Calculations on a (0 1 0)-oriented monoclinic U2SbAsSe2 surface (P2_1/m) (4.0 Å film) with DFT (PBEsol) yield a surface energy of 0.87 J/m2.

With r2SCAN+SOC, we obtain for a (10-10)-oriented hexagonal NbAu2 surface (P6/mmm) (8.0 Å film) (remark: doubtful: it includes the strain energy of another functional's geometry) a surface energy of 2.10 J/m2.

Calculations on the (10-11) surface of AlB2-type TaB2 (P6/mmm) (4.1 Å film) with HISS (remark: doubtful: it includes the strain energy of another functional's geometry) yield a surface energy of 2.12 J/m2.

Calculations on a (10-10)-oriented trigonal barium cuprate surface (P3_121) (16.3 Å film) with r2SCAN+rVV10 yield a surface energy of 0.92 J/m2.